Computed values

## isolated system of one neutral silicon atom and one neutral antimony atom, ΔE = E_pair − ΣE_atom, lowest electronic state identified
scalar-relativistic CCSD(T) results
remark: not checked against measurements
V(r = 0.25 Å): 7656.7 eV
V(r = 0.3 Å): 5107.6 eV
V(r = 0.35 Å): 3546.3 eV
V(r = 0.45 Å): 1804.7 eV
V(r = 0.5 Å): 1337.2 eV
V(r = 0.6 Å): 789.6 eV